We ran transition-state theory on HSE06-D3(BJ)//r²SCAN+rVV10 on WOCl4 adsorbed on a full inhibitor layer of (dimethylamino)trimethylsilane (bound by SiMe3(NMe2) + H* → SiC3H9* + C2H7N; 2.7 per nm²) on amorphous Al2O3 with 7.2 OH/nm² (1.11 nm² periodic slab model) (remark: not checked against measurements; one patch of a glass that a learned potential made; the slab has a lower form; with estimated vibrations) and found that its Arrhenius activation energy of molecular desorption (400 °C) is 0.74 eV, its log10 of the rate constant of molecular desorption in s⁻¹ (250 °C) is 9.6, its log10 of the rate constant of molecular desorption in s⁻¹ (400 °C) is 11.2 and its log10 of the rate constant of molecular desorption in s⁻¹ (550 °C) is 12.2.
When the reaction MoCl5 → MoCl4* + Cl* on (-111) facet of monoclinic HfO2 bearing 2.3 terminal and 2.3 bridging hydroxyl (OH) groups per square nanometer (lateral cell area 1.31 nm², under 10 Pa of gas) is calculated with transition-state theory on rev-vdW-DF2//r²SCAN+rVV10 (remark: this method missed its lab check on sticking probabilities; a higher saddle may lie on the way; an unconfirmed saddle; from a constrained structure, not a true saddle; includes a rearrangement of the surface; other bonds change too; the product can fall back, so it assumes a further step that takes 1 s; the saddle covers only part of the step; the saddle may be that of another motion), the log10 of the net rate per site in s⁻¹, ignoring competing reactions (150 °C) is 3.9, the log10 of the net rate per site in s⁻¹, ignoring competing reactions (250 °C) is 3.2, the log10 of the net rate per site in s⁻¹, ignoring competing reactions (350 °C) is 2.6 and the log10 of the net rate per site in s⁻¹, ignoring competing reactions (450 °C) is 2.2.
When the reaction RuO4 → RuO3* + O* at a full inhibitor layer of 1-octanethiol (bound by OctSH → C8H17S* + ½ H2; 6.1 per nm²) on Cu (111), bare (1.48 nm² periodic slab model) is calculated with rev-vdW-DF2//r²SCAN+rVV10 (remark: not checked against measurements; from a constrained structure, not a true saddle; the top may be a constrained point on the way into the layer), the transition-state energy (relative to the separated reactants) is 1.70 eV and the shift of the transition-state energy by the inhibitor (inhibited less uninhibited surface, each at its best site) is 3.50 eV.
We ran transition-state theory on rev-vdW-DF2//r²SCAN+rVV10 on the reaction [C9H21NO3Si]H* + Ru(EtCp)2 → [C9H21NO3Si]Ru(EtCp)* + EtCpH (Ru(EtCp)2 = bis(ethylcyclopentadienyl)ruthenium) at a full inhibitor layer of (3-aminopropyl)triethoxysilane (bound by APTES → SiC9H22NO3* + ½ H2; 1.3 per nm²) on Ru (0001), bare (lateral cell area 1.57 nm², under 10 Pa of gas) (remark: not checked against measurements; from a constrained structure, not a true saddle; the final products' energy is unknown; with estimated vibrations) and found that its log10 of the net rate per site in s⁻¹, ignoring competing reactions (150 °C) is -21.5, its log10 of the net rate per site in s⁻¹, ignoring competing reactions (250 °C) is -17.7 and its log10 of the net rate per site in s⁻¹, ignoring competing reactions (350 °C) is -15.1.
We ran transition-state theory on optB88-vdW//r²SCAN+rVV10 on bis(ethylcyclopentadienyl)ruthenium adsorbed on a full inhibitor layer of aniline (bound by aniline + OH* → C6H6N* + H2O; 4.9 per nm²) on hydroxylated wurtzite ZnO(0001), with 5.6 bridging OH per nm² (1.44 nm² cell) (remark: not checked against measurements; the polar slab has an unscreened field; with estimated vibrations) and found that its Arrhenius activation energy of molecular desorption (250 °C) is 0.86 eV, its log10 of the rate constant of molecular desorption in s⁻¹ (150 °C) is 7.9, its log10 of the rate constant of molecular desorption in s⁻¹ (250 °C) is 9.9 and its log10 of the rate constant of molecular desorption in s⁻¹ (350 °C) is 11.2.
When the reaction Ru(C6H6)(chd·H)* + H2 → Ru(chd·H)(H2)* + C6H6 (with the co-reactant's H-H bond parted) on amorphous WO3 with 4.1 OH per nm² (a model of tungsten's native oxide), carrying the product of O-H* + Ru(C6H6)(chd) → O-Ru(C6H6)(chd·H)* (1.46 nm² cell, gas at 10 Pa) is calculated with transition-state theory on r²SCAN+rVV10 (remark: not checked against measurements; a higher saddle may lie on the way; a lower path may exist; an unconfirmed saddle; one patch of a glass that a learned potential made; with estimated vibrations), the Arrhenius activation energy of the reaction from the adsorbed state (250 °C) is 0.46 eV, the log10 of the prefactor of the reaction from the adsorbed state in s⁻¹ (250 °C) is 11.6, the log10 of the rate constant of the reaction from the adsorbed state in s⁻¹ (250 °C) is 7.1 and the log10 of the reaction probability per collision (250 °C) is -5.1.
We ran transition-state theory on r²SCAN+rVV10 on MoCl5 adsorbed on a full inhibitor layer of (dimethylamino)dimethyl(3,3,3-trifluoropropyl)silane (bound by SiMe2(C2H4CF3)(NMe2) + H* → SiC5H10F3* + C2H7N; 2.1 per nm²), less one molecule per cell, on amorphous SiO2 with 4.1 OH per nm² (1.45 nm² cell, gas at 10 Pa) (remark: not checked against measurements; one patch of a glass that a learned potential made; the slab has a lower form; with estimated vibrations) and found that its log10 of the equilibrium fractional coverage by the intact molecule, ignoring reactions (400 °C) is -7.1.
We ran optB88-vdW//r²SCAN+rVV10 on HfCl4 adsorbed on a full inhibitor layer of FC6H4NH2 (bound by FC6H4NH2 → C6H5NF* + ½ H2; 2.7 per nm²), less one molecule per cell, on W (110), bare (1.48 nm² periodic slab model) (remark: not checked against measurements) and found that its molecular adsorption energy (negative if bound) is -1.75 eV.